1. θ-aluminum(III) oxide (C2/m, no. 12), Hf dopant on an Al site complexed with a F dopant on an O site (Hf_Al–F_O), charge -1, spin 1/2, on the O site with 3 Al at a mean 1.83 Å and the Al site with 6 O at a mean 1.93 Å, about C1 symmetry, nucleus: O with 3 Al at 1.76 to 1.81 Å, 3.26 Å from the atom with the most spin: HSE06 net p spin on the atom (in its PAW sphere) 0.029 electrons